DFT results

| compound | space group | method | ideal switching field [MV/cm] |
|---|---|---|---|
| WSF4 | I4mm, #107 | a switching path (energies and Berry phases in r2SCAN+D4) | 34.7 |
| K2GeCl4F2 | C2/m, #12 | a symmetry test for polarity (on r2SCAN's structure) | 0.0 |
| tetragonal zircon bismuth orthovanadate | I41/amd, #141 | a symmetry test for polarity (on r2SCAN's structure) | 0.0 |
| WOSBr | C2, #5 | a switching path (energies and Berry phases in r2SCAN+rVV10) | 1.1 |